Calculations on Zr at the Hf position (Zr_{Hf}) (13-fold site) in tetragonal Hf₄Pd (I4/mmm) (1 out of 20) with SOGGA yield a density of states within about 0.4 eV of the Fermi level of 1.005 states/eV per atom.

With DFT (LDA), we obtain for As at the N position (As_{N}) in orthorhombic MgZr₃N (Pmmm) (1 out of 6) a density of states within about 0.4 eV of the Fermi level of 0.744 states/eV per atom.